DFT results

Q: What does r2SCAN give for the (110) surface of Zr2Ti2CrN5 (space group I4mm) (8.7 Å film) (remark: not the ground state)?
A: The work function φ is 2.51 eV.

Q: What does r2SCAN+rVV10 give for the neutral As vacancy (V_As) (next to 6 Cu and 1 Mg) in trigonal MgCuAs (space group P3m1) (supercell size: 54 atoms, reference: pure elements)?
A: The defect formation energy is 2.17 eV.

Q: What does MS0 give for the neutral In vacancy (V_In) (site 3 of 6) in trigonal In6N5As (space group P3m1) (supercell size: 36 atoms, reference: pure elements) (remark: doubtful: it includes the strain energy of another functional's geometry)?
A: The defect formation energy is 4.73 eV.

Q: What does mBEEF give for W substituting for Sn (W_Sn) in scrutinyite-type SnO2 (1 out of 8)?
A: The net μ_spin per cell is 1.969 μB.

Task: estimate the r2SCAN result for Ag substituting for Ni (12-fold site) in Ni5InP (space group P4/mmm) (1 in 20).
Answer: DOS near EF (about ±0.4 eV) 0.380 states/eV per atom

Q: What does PBEsol give for a neutral Al vacancy in MnAu4Al2 (space group I4/mmm) (28-atom cell, from the pure elements)?
A: The defect formation energy is 1.72 eV.

Q: What does r2SCAN give for rock-salt MnN (remark: not the ground state)?
A: The lattice parameter a is 4.196 Å.

Task: estimate the HISS result for tetragonal CoNiCu(1 1 0) (space group P4mm) (5.2 Å thick film).
Answer: theoretical energy band gap 0.00 eV

Task: estimate the r2SCAN result for the neutral Mg vacancy (V_Mg) (site 3 of 4) in monoclinic ordered Mg0.8Cd0.2Te (space group Cm) (30-atom supercell).
Answer: net μ_spin per cell 1.994 μB and maximum spin magnetic moment on a single atom 0.270 μB

Task: estimate the HISS result for ScHfIr2 (space group P4/mmm).
Answer: theoretical energy band gap 0.00 eV

Task: estimate the r2SCAN result for orthorhombic Ti3FeN(1 1 0) (space group Cmcm) (11.4 Å thick film).
Answer: surface energy σ 2.48 J m-2

Task: estimate the vdW-DF2 result for hexagonal SrAl2As2(11-20) (space group P63/mmc) (8.0 Å thick film).
Answer: ionization energy 3.81 eV